DFT results

compound, symmetry, method, remark, onset of direct absorption at 1 per μm [eV], calculated onset above band gap [eV], onset of direct absorption at 10 per μm [eV], direct absorption at 589 nm [per μm], efficiency of an ideal solar cell 0.5 μm thick by direct absorption [%]
Co₂Te₃O₇(SeO₃), Pnma, r2SCAN+U shifted to the HSE06 gap, -, 3.85, 0.06, 4.17, 0.00, 0.2
Tl2Sr3Br8, C2/m, r2SCAN shifted to the HSE06 gap + SOC, -, 4.63, 0.15, 4.80, 0.00, 0.0
CrSn₂F₁₁, Iba2, r2SCAN+U shifted to the HSE06 gap, -, 4.52, 0.20, 6.91, 0.00, 0.0
M-fergusonite PrNbO₄, -, r2SCAN shifted to the HSE06 gap, 4f levels left out, 5.41, 0.07, 5.81, 0.00, 0.0
C₆H₁₄N₄O₆, P2₁/c, r2SCAN+rVV10 shifted to the HSE06 gap, -, 4.78, 0.06, 5.82, 0.00, 0.0
C₅H₆OS₂, Pna2₁, r2SCAN+rVV10 shifted to the HSE06 gap, -, 4.03, 0.06, 4.07, 0.00, 0.0
Rb₅Zr₄F₂₁, P2₁, r2SCAN shifted to the HSE06 gap, -, 8.65, 0.42, 9.11, 0.00, 0.0
NOClF₄, I4cm, r2SCAN+rVV10 shifted to the HSE06 gap, -, 3.95, 0.02, 4.07, 0.00, 0.0
CsVO2(SeO3), P21, r2SCAN shifted to the HSE06 gap, -, 4.53, 0.03, 4.58, 0.00, 0.0
Mn(NH3)2I2, C2/m, r2SCAN+U+rVV10 shifted to the HSE06 gap, -, 4.50, 0.21, 4.59, 0.00, 0.0
K2Zn2Si8O19, C2, r2SCAN shifted to the HSE06 gap, -, 6.45, 0.24, 8.35, 0.00, 0.0
Ba3Y2O5Cl2, I4/mmm, r2SCAN shifted to the HSE06 gap, -, 5.97, 0.79, 6.39, 0.00, 0.0
YWN₃, C2/c, r2SCAN shifted to the HSE06 gap, -, 3.56, 0.17, 3.68, 0.00, 1.0
RbPb2MoF8, P2/m, r2SCAN+U shifted to the HSE06 gap, -, 3.89, 0.46, 5.46, 0.00, 0.3
Cs₂K₂TeO₅, P4₂/mnm, r2SCAN shifted to the HSE06 gap, -, 4.80, 0.85, 5.51, 0.00, 0.0
K2Sn3Cl8, C2/m, r2SCAN+rVV10 shifted to the HSE06 gap, -, 3.85, 0.10, 4.19, 0.00, 0.2